Calculated properties

indium gallium zinc oxide in #10, N–vacancy defect pair (N_O–V_In), Ga and Zn ordered in rows, charge 0, spin 1, on the In site with 6 O at a mean 2.19 Å and the O site with 1 Ga and 3 In at a mean 2.15 Å, about C1 symmetry, nucleus: In with 5 O at 2.10 to 2.24 Å and 1 N at 2.36 Å, 2.36 Å from the atom with the most spin by r2SCAN on HSE06 geometries (remark: the isotropic part lacks core polarization) -> indium-115 isotropic HFC constant 173 MHz, anisotropic ¹¹⁵In hyperfine interaction constant b (A∥ = a + 2b) 13.2 MHz
bixbyite In2O3 in Ia-3, F on O's site next to a vacancy of In, charge -1, spin 1/2, on the In site with 6 O at a mean 2.19 Å, about C1 symmetry, nucleus: In with 6 O at 2.13 to 2.26 Å, 4.76 Å from the atom with the most spin by r2SCAN on HSE06 geometries (remark: this charge is never the stable one; the isotropic part lacks core polarization) -> indium-115 isotropic HFC constant -40.3 MHz, anisotropic ¹¹⁵In hyperfine interaction constant b (A∥ = a + 2b) 2.04 MHz